When the surface reaction CH3CO_ads → CH3C_ads + O_ads on single-crystal Ru(10-15) is calculated with optB88-vdW//rev-vdW-DF2 (remark: the same calculation in rev-vdW-DF2 missed its lab check), the ETS − EIS, with the adsorbed reactant as initial state is 0.59 eV.
We ran rev-vdW-DF2 on breakdown of Al(CH3)2I already adsorbed on molybdenum (321) into Al(CH3)I* and CH3* (remark: this method missed its lab check; the saddle is mainly another motion than the bond's breaking; a reactant or product has no intact minimum; further bonds break past the saddle) and found that its ETS − EIS, with the adsorbed reactant as initial state is 0.04 eV and its apparent activation barrier, referenced to the gas-phase reactant is -3.09 eV.
We ran optB88-vdW//rev-vdW-DF2 on the reaction cyclo[CH2CH2CH2CH2CH2CH]* → cyclo[CH2CH2CH2CH2CHCH]* + H* on Si-terminated hexagonal MoSi2(10-11) (remark: the same calculation in rev-vdW-DF2 missed its lab check) and found that its ETS − EIS, with the adsorbed reactant as initial state is 1.50 eV.
We ran r²SCAN+rVV10//rev-vdW-DF2 on the surface reaction CH3NH2_ads → CH3NH_ads + H_ads on single-crystal Rh(111) (remark: the same calculation in rev-vdW-DF2 missed its lab check; the slab's lower magnetic state isn't used) and found that its ETS − EIS, with the adsorbed reactant as initial state is 1.38 eV and its apparent activation barrier, referenced to the gas-phase reactant is -0.12 eV.
We ran optB88-vdW//rev-vdW-DF2 on conversion of the ring species cyclo[CH2CH2CH2CH2CH]* to cyclo[CH2CH2CH2CHCH]* with release of H* onto Si/Ti-terminated Ti5Si3(0001) (remark: the same calculation in rev-vdW-DF2 missed its lab check; the program warned about an electronic state) and found that its ETS − EIS, with the adsorbed reactant as initial state is 0.91 eV.
We ran rev-vdW-DF2 on H atom transfer from adsorbed CH2CHCCH to the Al-terminated θ-CuAl2(001) surface, leaving CHCHCCH* (remark: this method missed its lab check) and found that its ETS − EIS, with the adsorbed reactant as initial state is 0.94 eV and its apparent activation barrier, referenced to the gas-phase reactant is -1.71 eV.
We ran rev-vdW-DF2 on the dissociation of Si(CH3)2(OC(CH3)(CHC(CH3)(O)))* into acac* and Si(CH3)2* on the Ni(111) surface (acac: acetylacetonate) (remark: this method missed its lab check) and found that its ETS − EIS, with the adsorbed reactant as initial state is 0.56 eV.
When scission of a ring bond in cyclo[CCCH2CH2CH(O)CH]*, yielding CCH2CH2CH(O)CHC*, on W(110) is calculated with optB88-vdW//rev-vdW-DF2 (remark: the same calculation in rev-vdW-DF2 missed its lab check), the ETS − EIS, with the adsorbed reactant as initial state is 0.81 eV.
We ran r²SCAN+rVV10//rev-vdW-DF2 on the reaction NH3* → NH2* + H* on Ir(111) precovered with 7.8 NH per nm² (1.03 nm² cell) (remark: the same calculation in rev-vdW-DF2 missed its lab check on clean surfaces' barriers) and found that its ETS − EIS, with the adsorbed reactant as initial state is 1.21 eV, its reverse activation energy relative to the separately adsorbed products is 0.95 eV, its apparent activation barrier, referenced to the gas-phase reactant is 0.34 eV and its TS energy shift, covered minus clean surface, gas-referenced is 0.41 eV.
When the surface reaction SiH2N(C(CH3)(NCH(CH3)2))(CH(CH3)2)(ads) → iPr-amd(ads) + SiH2(ads) on CoSi2(111) with Si termination (iPr-amd: N,N'-diisopropylacetamidinate) is calculated with r²SCAN+rVV10//rev-vdW-DF2 (remark: the same calculation in rev-vdW-DF2 missed its lab check), the ETS − EIS, with the adsorbed reactant as initial state is 0.66 eV.
We ran optB88-vdW//rev-vdW-DF2 on the reaction SiCl3OH* → SiCl3* + OH* on Si-terminated tetragonal WSi2(112) (remark: the same calculation in rev-vdW-DF2 missed its lab check; the saddle is mainly another motion than the bond's breaking) and found that its ETS − EIS, with the adsorbed reactant as initial state is 0.63 eV and its apparent activation barrier, referenced to the gas-phase reactant is 0.00 eV.